First-principles data

PBEsol gives Ti6Ga2C (P4/mmm) ([001] axis strained uniaxially by +2%) a lowest zone-center optical phonon frequency (negative if imaginary) of 135.1 cm⁻¹.